DFT results

## InAs (P4/nmm, tetragonal)
PBE results
D_calc: 6.26 g/cc
ΔE vs. competing phases: 261 meV/atom
E_coh per atom: 2.62 eV/atom
total density of states (TDOS) at EF: 0.26 per eV per atom
experiment: InAs (F-43m): density 5.66 g/cm³ (300 K), cohesive energy 2.82 eV per atom (enthalpy of atomisation)

## GdRu4Ge4Sb2 (I-42m, tetragonal)
r2SCAN results
rigidity modulus: 46 GPa
Young's modulus E: 126 GPa

## LuI3 (R-3)
HSE06+D3 results
computed Eg^dir: 4.03 eV
D_calc: 6.00 g/cc
ΔE vs. competing phases: -305 meV/atom
experiment: band gap 4.2 eV, density 5.6 g/cm³ (BiI3 type, single crystal)

## La2Se3 (P-3m1, trigonal), gap: HSE06, wavelength: 589, thickness: 500
r2SCAN with independent particles and HSE06's gap, at 589 nm results
index of refraction at λ = 589 nm (if hν is below the direct bandgap): 2.88
double refraction at 589 nm (if that is longer than the direct-gap wavelength): 0.040